Computed values

Within r²SCAN, V₆MoGe (Cmmm) is found to have a resistivity times mean free path along worst axis of 20.7 ×10⁻¹⁶ Ω m². SnBiAs₂ (R3̄m) was studied in r2SCAN+rVV10, where its resistivity times mean free path along worst axis equals 11.0 ×10⁻¹⁶ Ω m².